Computed values

| crystal | symmetry | system | theory | remark | result |
|---|---|---|---|---|---|
| alpha-alumina | R3̄c | point defect Nᵢ, net spin 1 μB at charge 0 and 0 μB at charge -1, in a metastable form at charge -1 | HSE06 | - | mass-weighted displacement ΔQ between the charge states (0/-1) 1.67 amu^½ Å; largest displacement of an atom between the charge states (0/-1) 0.24 Å |
| S vacancy with added H near the interface of h-BN on monolayer MoS₂ | - | 1.5 Å into the monolayer MoS2 from interface 1 | HSE06+D3(BJ) | one site in one model; this method missed its lab check | isotropic Mo-95 hyperfine coupling of the atom with the most spin (charge state 0) 47.1 MHz |
| HfZrO₄ (HZO) | Pc | point defect Y_{Hf}, polar orthorhombic phase, Hf and Zr in alternate (001) planes, charge 0, spin 1/2, about C1 symmetry, nucleus: O with 2 Hf at 2.13 to 2.21 Å, 1 Zr at 2.29 Å and 1 O at 2.36 Å, with the most spin | r2SCAN on HSE06 geometries | a lower, rearranged state exists; the defect's images may have set the spin's place; in a test radical the isotropic part was over 25% off the all-electron value | isotropic ¹⁷O hyperfine coupling a -78.6 MHz; axial ¹⁷O hyperfine coupling b (A∥ = a + 2b) -86.3 MHz |
| (101)-oriented alpha-cristobalite SiO₂ with a silanol number of 4.9 OH/nm2 (all single silanols) | - | reaction O-WF5* + HCOOH → O-WF4(O2CH)* + HF (co-reactant's ligand exchange; following O-H* + WF6 → O-WF5* + HF; the grafted W is bonded to one O of the surface), 1.63 nm² cell | r2SCAN+rVV10 | - | length of the new W-O bond in the product 1.92 Å |
| AuAl2 | Fm-3m | Nb migration by the vacancy mechanism, on Al's site, paired with a vacancy of Al, rich limits set by the pure elements or spontaneous vacancies, ignoring other compounds | r²SCAN | this method missed its lab check; diffusion in real samples may be far faster | activation energy of diffusion with equilibrium vacancies (Au-rich) 2.22 eV; activation energy of diffusion with equilibrium vacancies (Al-rich) 2.95 eV |
| ZrSi₂ (zirconium disilicide) | Cmcm | neutral point defect V_{Si}, rich limits set by the pure elements or spontaneous vacancies, ignoring other compounds | r²SCAN | not checked against measurements | formation energy (Zr-rich) 0.00 eV; formation energy (Si-rich) 0.79 eV |
| hydroxylated monoclinic HfO₂(1̄11) surface (2.3 terminal OH/nm², 2.3 bridging OH/nm²) | - | surface Hf atom (bonded to 6 O, and to O of the adsorbate; 1.5 Å below the adsorbate-free surface's top heavy atom) beside the adsorbed product of the step O-AlMe(OiPr)* + H2O → O-Al(OH)(OiPr)* + CH4 (earlier: AlMe2(OiPr) monomer binds at O-H and loses Me as CH4), coverage 0.76 per nm² | r2SCAN ΔSCF on r2SCAN+rVV10 geometries | its lab check passed, but had no case like this; the product may have lower forms; less sure for a transition metal in a compound | core-level Hf 4f7/2 binding-energy shift (relative to the substrate's own line) 0.23 eV; initial-state part of the Hf 4f7/2 shift (relative to the substrate's own line) 0.15 eV; final-state (screening) part of the Hf 4f7/2 shift (relative to the substrate's own line) 0.08 eV |
| the reaction Mo(CH2CHCHCH2)3* → Mo(CH2CHCHCH2)2(CH2CHCHCH)* + H* on Mo(110) precovered with 1.7 CH2CHCHCH2 per nm² | - | 1.75 nm² cell | optB88-vdW//rev-vdW-DF2 | the same calculation in rev-vdW-DF2 missed its lab check on clean surfaces' barriers; any barrier to entering the layer is left out | energy of the transition state relative to the gas-phase reactant -3.38 eV |
| bare MgO(100) surface | - | one impact of a neutral 50 eV Ar atom, incident along the normal, on a line that passes 1.09 Å from O at the top and 1.11 Å from Mg at the top, slab at 0 K, depths below the host's highest atom, negative above it | r2SCAN molecular dynamics | one trajectory, not a mean | distance from the projectile to its nearest atom (at 0.8 fs) 4.02 Å; distance from the projectile to its nearest atom (at 5 fs) 3.40 Å; distance from the projectile to its nearest atom (at 9.2 fs) 2.79 Å; distance from the projectile to its nearest atom (at 13.4 fs) 2.22 Å; distance from the projectile to its nearest atom (at 17.8 fs) 1.74 Å; distance from the projectile to its nearest atom (at 21.9 fs) 1.52 Å |
| β-Si₃N₄(101̄0) with a mixed termination of 4.5 NH₂ nm⁻² and 4.5 NH nm⁻² | - | etch step (*N)2Si(OH)2 + H2O(g) → (*N)Si(OH)3 + *NH (H2O breaking the Si-N back bond, with a neighbouring group of the surface as the proton's relay; once the site has reacted with 1 H2O), 1.32 nm² cell | transition-state theory on r2SCAN+rVV10 | this method missed its lab check on barriers | log10 of the rate of crossing the barrier in s⁻¹ (from the gas at 1 Torr, per free site, 250 °C) -8.8; log10 of the rate of crossing the barrier in s⁻¹ (from the gas at 1 Torr, per free site, 600 °C) -4.2; log10 of the rate constant of crossing the barrier in s⁻¹ (from the adsorbed state, 25 °C) -17.3; log10 of the rate constant of crossing the barrier in s⁻¹ (from the adsorbed state, 250 °C) -4.6; log10 of the rate constant of crossing the barrier in s⁻¹ (from the adsorbed state, 600 °C) 2.1 |
| Si vacancy near the HfSiO₄/Si(001) interface | - | 8.6 Å into the Si from interface 1, the upper (001) face of Si against HfSiO4, at a site bonded to 4 Si | HSE06 | one site in one model; the defect moves or rebonds away from this site; not converged with the cell's size; this method missed its lab check; includes rebonding | vertical level above valence band of Si (charge -1 to -2) 1.34 eV; relaxation energy after the vertical transition (charge -1 to -2) 0.32 eV; vertical level above valence band of Si (charge -2 to -1) 0.78 eV; relaxation energy after the vertical transition (charge -2 to -1) 0.24 eV; mass-weighted displacement ΔQ between the charge states (-1/-2) 3.5 amu^½ Å |
| reaction Ni(EtCp)2* → Ni(cyclo[C(CHCH3)CHCHCHCH])(EtCp)* + H* on Al-terminated Ni2Al3(10-11) | - | - | harmonic transition-state theory on r2SCAN+rVV10//rev-vdW-DF2 | the same calculation in rev-vdW-DF2 missed its lab check on barriers | log10 of the forward rate constant in s⁻¹ (200 °C) 2.7; log10 of the forward rate constant in s⁻¹ (300 °C) 4.6; log10 of the forward rate constant in s⁻¹ (400 °C) 5.9; log10 of the backward rate constant in s⁻¹ (300 °C, per site at unit coverages) -20.8; log10 of the reaction probability per collision from the gas (300 °C) -0.4 |